DFT results

compound	symmetry	functional	bulk modulus [GPa]
Cr2TiO8	P213	r²SCAN+rVV10	81